Calculated properties

Within DD-PBE0 on HSE06 geometries, a complex of silicon replacing hafnium and silicon replacing hafnium in polar orthorhombic hafnium(IV) oxide in Pca21 (charge -1, spin 1/2, about C1 symmetry, nucleus: O with 3 Hf at 2.07 to 2.12 Å, 2.85 Å from the atom with the most spin) (remark: this charge is never the stable one; the electron may be partly the host's own) is found to have an isotropic ¹⁷O hyperfine coupling a of -46.0 MHz, an axial ¹⁷O hyperfine coupling b (A∥ = a + 2b) of -6.99 MHz, a quadrupole coupling eQVzz/h of ¹⁷O of 1.70 MHz and a net spin on the atom (in its Voronoi cell) of 0.070 electrons.